HSE06 gives monoclinic Cl$_6$Hg$_2$In$_2$Zr (C2/m, No. 12) a computed band gap of 1.38 eV. HSE06 predicts that BaCuF5 (C2/m) has a computed band gap of 3.26 eV.